Simulation summary

At the PET-OMat-S (machine-learned potential) level, orthorhombic ordered Sr0.5Ca0.5CoIn4 (space group Pmm2) shows a volume of 23.5 Å³/atom. According to DFT-r2SCAN, rhombohedral Pb3SnSeTe3 (space group R3m) (remark: doubtful) has an electron effective mass of 0.15 m_e. At the DFT-r2SCAN level, tetragonal WCo2Ni (space group P4/mmm) shows a lattice constant a of 3.625 Å, a lattice constant c of 3.470 Å, a density of 13.13 g/cm³, a mean distance to the nearest neighbour of 2.509 Å, a shortest distance from Ni to its first shell of neighbours of 2.509 Å and a longest distance from Ni to its first shell of neighbours of 2.563 Å. According to HISS, monoclinic MnFeCo2Ni6 (space group P21/m) has a magnetic moment of 1.59 μB/atom.